First-principles data

Task: estimate the r2SCAN+rVV10 result for a neutral monovacancy (site 1 of 2) in graphite (C) (P6<sub>3</sub>/mmc, no. 194) (simulation box of 48 atoms) (remark: doubtful: the moment doesn't fit the electron count, so bands are partly filled on this k-mesh).
Answer: net spin moment of the cell 0.521 μB and largest spin moment on one atom 0.103 μB

Task: estimate the PBE+D3(BJ) result for substitutional antimony on the beryllium site in BeBr<sub>2</sub> (C2/c, no. 15) (1/10 substitution).
Answer: net spin moment of the cell 1 μB and largest spin moment on one atom 0.334 μB

Task: estimate the DFT-LDA result for a neutral Cl vacancy (next to 1 Cd and 2 Zn) in Zn3CdCl8 (R-3m) (24-atom cell) (remark: doubtful: a missing or small moment may come from starting with too little spin, or none).
Answer: net spin moment of the cell 0.000 μB and largest spin moment on one atom 0.000 μB

Q: What does TPSS give for a neutral tantalum vacancy (site 2 of 2) in LiAgTa<sub>2</sub>O<sub>6</sub> (R3, no. 146) (simulation box of 40 atoms)?
A: The net spin moment of the cell is 1 μB and the largest spin moment on one atom is 0.351 μB.

Task: estimate the DFT (PBEsol) result for a neutral Ge vacancy (site 5 of 5) in Ge5Si (P63mc) (48-atom cell) (remark: doubtful).
Answer: net spin moment of the cell 0.222 μB and largest spin moment on one atom 0.043 μB

Task: estimate the DFT (PBEsol) result for In substituting for Sn in SnSi5Ge6 (P3m1) (1 in 4) (remark: doubtful: the moment doesn't fit the electron count, so bands are partly filled on this k-mesh).
Answer: net spin moment of the cell 0.553 μB and largest spin moment on one atom 0.040 μB

Task: estimate the r2SCAN+D3(BJ) result for a neutral hydrogen interstitial defect in AlBN<sub>2</sub> (Pmc2<sub>1</sub>, no. 26) (simulation box of 64 atoms).
Answer: net spin moment of the cell 1 μB and largest spin moment on one atom 0.161 μB

Q: What does DFT (PBE) give for substitutional lead on the scandium site (site 2 of 3) in InSc<sub>3</sub>Al<sub>2</sub>N<sub>6</sub> (P3m1, no. 156) (1/9 substitution)?
A: The net spin moment of the cell is 1 μB and the largest spin moment on one atom is 0.185 μB.

Task: estimate the DFT (PBE) result for a neutral tin vacancy in stannite Cu<sub>2</sub>HgSnS<sub>4</sub> (simulation box of 32 atoms) (remark: doubtful: the moment doesn't fit the electron count, so bands are partly filled on this k-mesh).
Answer: net spin moment of the cell 0.772 μB and largest spin moment on one atom 0.046 μB

Task: estimate the DFT (r2SCAN) result for a neutral In-on-Se antisite in a sheet of In2SeS (36-atom cell) (remark: doubtful).
Answer: net spin moment of the cell 0.500 μB and largest spin moment on one atom 0.034 μB

Task: estimate the DFT (PBEsol) result for substitutional zinc on the aluminum site in ScAlO<sub>3</sub> (R32, no. 155) (1/8 substitution).
Answer: net spin moment of the cell 1 μB and largest spin moment on one atom 0.101 μB

Task: estimate the DFT (PBEsol) result for substitutional gallium on the zinc site (site 5 of 6) in Zn<sub>3</sub>SeTe<sub>2</sub> (P3m1, no. 156) (x_Ga = 5.56%) (remark: doubtful).
Answer: net spin moment of the cell 0.375 μB and largest spin moment on one atom 0.086 μB

Task: estimate the rSCAN result for a neutral Y vacancy in YN (F-43m) (32-atom cell).
Answer: net spin moment of the cell 3 μB and largest spin moment on one atom 0.419 μB

Task: estimate the DFT (PBEsol) result for a neutral oxygen vacancy (next to 1 Nb) in high-temperature tetragonal NbPO<sub>5</sub> (simulation box of 28 atoms).
Answer: net spin moment of the cell 2 μB

Q: What does DFT (r2SCAN) give for substitutional germanium on the boron site in NaMgBO<sub>3</sub> (C2/c, no. 15) (x_Ge = 16.7%)?
A: The net spin moment of the cell is 1 μB and the largest spin moment on one atom is 0.330 μB.

Task: estimate the DFT (PBE) result for substitutional manganese on the scandium site (site 3 of 3) in ordered Sc<sub>0.875</sub>Al<sub>0.125</sub>N (Cmmm, no. 65) (1/14 substitution) (remark: doubtful: the moment doesn't fit the electron count, so bands are partly filled on this k-mesh).
Answer: net spin moment of the cell 3.111 μB and largest spin moment on one atom 3.214 μB

Task: estimate the rev-vdW-DF2 result for substitutional silver on the magnesium site (site 1 of 2) in Mg<sub>2</sub>CdSnO<sub>4</sub> (Pm, no. 6) (1/8 substitution) (remark: doubtful: the moment doesn't fit the electron count, so bands are partly filled on this k-mesh).
Answer: net spin moment of the cell 0.508 μB and largest spin moment on one atom 0.059 μB

Task: estimate the DFT-LDA result for substitutional cadmium on the gallium site (site 2 of 3) in In<sub>2</sub>Ga<sub>3</sub>AlN<sub>6</sub> (P3m1, no. 156) (x_Cd = 16.7%) (remark: doubtful).
Answer: net spin moment of the cell 0.000 μB and largest spin moment on one atom 0.000 μB

Q: What does hybrid DFT (HSE06) give for Nb substituting for Zr (site 1 of 3) in ZrSiC2 (P3m1) (16.7% Nb) (remark: doubtful)?
A: The net spin moment of the cell is 0.937 μB.

Q: What does rVV10 give for a neutral Mo-on-Se antisite (next to 3 Mo) in WMoS2Se2 (P3m1) (under -1.5% of biaxial strain in the (0001) plane, 24-atom cell)?
A: The net spin moment of the cell is 2 μB and the largest spin moment on one atom is 1.521 μB.

Task: estimate the revPBE+D3(BJ) result for substitutional carbon on the nitrogen site (site 4 of 4) in ordered Mg<sub>0.5</sub>Zn<sub>0.5</sub>SiN<sub>2</sub> (Pc, no. 7) (1/16 substitution).
Answer: net spin moment of the cell 1 μB and largest spin moment on one atom 0.319 μB

Q: What does optB86b-vdW give for substitutional aluminum on the silicon site (site 1 of 3) in ordered Sn<sub>1.5</sub>Si<sub>1.5</sub>N<sub>4</sub> (Pm, no. 6) (1/6 substitution) (remark: doubtful)?
A: The net spin moment of the cell is 0.083 μB and the largest spin moment on one atom is 0.115 μB.

Q: What does DFT (r2SCAN) give for substitutional copper on the magnesium site (site 2 of 2) in ordered Mg<sub>0.6</sub>Zn<sub>0.4</sub>O (R-3m, no. 166) (1/12 substitution)?
A: The net spin moment of the cell is 1 μB and the largest spin moment on one atom is 0.643 μB.

Task: estimate the DFT (PBEsol) result for Ag substituting for Cd in CdMg3O4 (Amm2) (1 in 4).
Answer: net spin moment of the cell 1 μB and largest spin moment on one atom 0.352 μB

Task: estimate the DFT-LDA result for Ga substituting for Zn in perovskite KZnF3 (Pm-3m) (25% Ga) (remark: doubtful).
Answer: net spin moment of the cell 0.406 μB and largest spin moment on one atom 0.314 μB

Q: What does DFT (r2SCAN) give for In substituting for Cd in a sheet of CdBr2 (1 in 12)?
A: The net spin moment of the cell is 1 μB and the largest spin moment on one atom is 0.344 μB.

Q: What does PBE+D3 give for substitutional selenium on the nitrogen site in 2H-AlN ((0001)-oriented, in-plane biaxial strain of +0.75%, 1 of 18 sites doped) (remark: doubtful)?
A: The net spin moment of the cell is 0.333 μB and the largest spin moment on one atom is 0.009 μB.

Q: What does DFT (r2SCAN) give for substitutional manganese on the zinc site in CdHgZnS<sub>3</sub> (P3m1, no. 156) (ε<sub>biaxial</sub> = +2%, strain plane (0001) in the ordered-cell basis, doping level 1/4)?
A: The net spin moment of the cell is 5 μB and the largest spin moment on one atom is 4.308 μB.

Q: What does RPBE give for substitutional titanium on the niobium site in ordered LiTa<sub>0.5</sub>Nb<sub>0.5</sub>O<sub>3</sub> (R3, no. 146) (1/4 substitution)?
A: The net spin moment of the cell is 1 μB and the largest spin moment on one atom is 0.113 μB.

Q: What does DFT (PBE) give for Cu substituting for Cd (site 2 of 2) in CdZn2Se3 (P3m1) (1 in 6) (remark: doubtful: the moment doesn't fit the electron count, so bands are partly filled on this k-mesh)?
A: The net spin moment of the cell is 0.544 μB and the largest spin moment on one atom is 0.166 μB.

Task: estimate the HSEsol result for a neutral phosphorus antisite on the indium site (next to 1 As and 3 P) in ordered InP<sub>0.5</sub>As<sub>0.5</sub> (P3m1, no. 156) (simulation box of 36 atoms).
Answer: net spin moment of the cell 0.000 μB and largest spin moment on one atom 0.000 μB

Task: estimate the DFT (PBE) result for P substituting for S (4-fold site) in NaS2 (I-42d) (1 in 16).
Answer: net spin moment of the cell 1 μB and largest spin moment on one atom 0.215 μB